DFT results

SnGeS4 [P-3m1], +2.25% shear strain between [11-20] and [0001] by rev-vdW-DF2 (remark: doubtful) → hole conductivity effective mass (directional harmonic mean) 0.979 mₑ
gray Se, +1% biaxial strain in the (0001) plane by rVV10 → hole conductivity effective mass (directional harmonic mean) 0.319 mₑ, total energy per atom referenced to zero strain 0.501 meV per atom, average in-plane stress (σ_xx + σ_yy)/2 (tensile > 0) 0.294 GPa [measured: unstrained Se (trigonal, P3121): hole mass 1.4 m_e (density-of-states)]
GaB4P5 [Cm], +2.4% biaxial strain in the (001) plane by LAK → hole conductivity effective mass (directional harmonic mean) 0.326 mₑ
GaTaC2 [P6_3mc] by RPBE → hole conductivity effective mass (directional harmonic mean) 0.727 mₑ
CdZnCl2Br2 [Cm], +3% biaxial strain in the (100) plane, other dimensions held by r2SCAN+D3(BJ) (remark: doubtful) → hole conductivity effective mass (directional harmonic mean) 1.578 mₑ
SiGe5N8 [Cc], -2.4% biaxial strain in the (001) plane, other dimensions held by GGA-PBEsol (remark: doubtful) → hole conductivity effective mass (directional harmonic mean) 1.644 mₑ
Nb2O5 [P2_1/m], -1.2% uniaxial strain along [100] by PBE+D3(BJ) → hole conductivity effective mass (directional harmonic mean) 4.088 mₑ, total energy per atom referenced to zero strain 1.003 meV per atom, uniaxial stress (+ tensile, − compressive) -1.867 GPa
BaSrZr2O6 [Amm2], +2.25% shear strain between [100] and [010] by GGA-PBEsol (remark: doubtful) → hole conductivity effective mass (directional harmonic mean) 1.284 mₑ
HfSn3O8 [Pmmm], +2.25% shear strain between [100] and [001] by GLLB-SC → hole conductivity effective mass (directional harmonic mean) 1.920 mₑ
cubic ZrO2 [Fm-3m], at 10 GPa by WC → hole conductivity effective mass (directional harmonic mean) 0.703 mₑ
PbZrO3 [Amm2], -2.4% uniaxial strain along [100], other dimensions held by GGA-PBE → hole conductivity effective mass (directional harmonic mean) 0.564 mₑ, total energy per atom referenced to zero strain 6.723 meV per atom, uniaxial stress (+ tensile, − compressive) -5.918 GPa
GaBP2 [R3m] by GGA-PBE → hole conductivity effective mass (directional harmonic mean) 0.261 mₑ, G_VRH 78.13 GPa, Hill Young's modulus E_H 187.0 GPa, single-crystal elastic constant C11 199.2 GPa, single-crystal elastic constant C12 46.47 GPa